Simulation summary

willemite-II silicon nitride, +2.4% biaxial strain in (111), no Poisson relaxation | GFN1-xTB (tight binding) | mean electron effective mass 0.81 electron masses [experiment: Si3N4 (amorphous): electron mass = 0.5 m_e (film, approximate value)]
ScPbSbBr2 [P-6m2] | rVV10 | mean electron effective mass 0.32 electron masses
ilmenite-type lithium niobate [No. 148] | GGA-PBE (remark: doubtful) | mean electron effective mass 2.31 electron masses
gadolinium scandate (GdScO3) [No. 62] | r²SCAN | mean electron effective mass 2.18 electron masses